| compound | space group | system | method | result |
|---|---|---|---|---|
| ZnO2 | #205 | Ga at the Zn position, 1/16 substitution | PBEsol | calculated occupied-unoccupied gap 0.000 eV |
| NiRhCo8Pt | #8 | - | PBEsol | net spin moment 1.4 μ_B/atom |
| Sr4GaBi(0 1 0) slab | #15 | 14.7 Å slab | r²SCAN | average nearest-neighbor distance ⟨d_NN⟩ 3.304 angstrom; slab thickness between the outermost nuclei 12.40 angstrom; minimum distance between any two atoms 3.251 angstrom |
| Ti2Si | #140 | - | r²SCAN | mean atomic volume 15 Å3/atom |